Simulation summary

At the r2SCAN+rVV10 level, Zn in place of Ga at the 180° domain wall on (21-30) in wurtzite GaN (an IDB* with a kink every 2½ cells, whose step moves those kinks, charge -1, one defect per 87 Å² of wall) shows a distance from Zn to its nearest bonded neighbour at the lowest-energy domain-wall site of 1.98 angstrom, a Bader partial charge of the zinc atom at its most favorable site at the domain wall of 1.11 e, a distance from Zn to its nearest bonded neighbor in the preferred domain of 2.01 angstrom and an AIM charge of Zn (Bader partitioning) in the domain of lowest energy of 1.12 e.